Simulation summary

Crystal	System	Functional	Remark	Result
HCOOH* → COOH* + H* on Mo(110) precovered with 2.7 CH2CHCH2/nm²	1.12 nm² of surface per periodic cell	rev-vdW-DF2	this method missed its lab check on clean surfaces' barriers; any barrier to entering the layer is left out	apparent activation energy relative to the gas-phase reactant -1.13 eV
SiCl3OH_ads → SiCl2OH_ads + Cl_ads on silicon-terminated tetragonal MoSi2(112)	-	RPBE//rev-vdW-DF2	-	apparent activation energy relative to the gas-phase reactant 1.11 eV
the reaction Ru(cymene)(chd)* → Ru(cyclo[C(C(CH3)2)CHCHC(CH3)CHCH])(chd)* + H* on Ru(0001) precovered with 3.8 NH per nm²	1.59 nm² cell, chd: 1,3-cyclohexadiene, cymene: p-cymene	rev-vdW-DF2	this method missed its lab check on clean surfaces' barriers; the barrier may be too high, as the path starts above the reactants' lowest state; any barrier to entering the layer is left out	apparent activation energy relative to the gas-phase reactant -0.53 eV
RhCl(CO)2* → Rh(CO)2* + Cl* on Rh(111) precovered with 6.0 NH/nm²	1.01 nm² of surface per periodic cell	optB88-vdW//rev-vdW-DF2	the same calculation in rev-vdW-DF2 missed its lab check on clean surfaces' barriers; the barrier may be too high, as the path starts above the reactants' lowest state; the saddle has no imaginary mode on a rigid slab	apparent activation energy relative to the gas-phase reactant -2.52 eV; transition-state energy relative to that on the clean surface, both referenced to the gas phase 0.78 eV
elementary step AlH2Cl* → AlHCl* + H* at the Al/Ir-terminated (110) surface of IrAl	-	RPBE//rev-vdW-DF2	-	apparent activation energy relative to the gas-phase reactant -2.99 eV
HCl* → Cl* + H* on CO-precovered Ir(111) (5.8 CO/nm²)	1.03 nm² of surface per periodic cell	RPBE//rev-vdW-DF2	any barrier to entering the layer is left out	apparent activation energy relative to the gas-phase reactant 0.44 eV
the reaction Cu(acac)2* → Cu(CH3C(O)CHC(CH2)O)(acac)* + H* on Al-terminated θ-CuAl2(001) precovered with 15.9 Al per nm²	1.83 nm² cell, acac: acetylacetonate	rev-vdW-DF2	this method missed its lab check on clean surfaces' barriers	apparent activation energy relative to the gas-phase reactant -3.05 eV
the reaction SiClI3* → SiClI2* + I* on Si-terminated TiSi(210) (axes b < c < a)	-	r2SCAN+rVV10//rev-vdW-DF2	the same calculation in rev-vdW-DF2 missed its lab check; it probably has a faster way to split	apparent activation energy relative to the gas-phase reactant -1.99 eV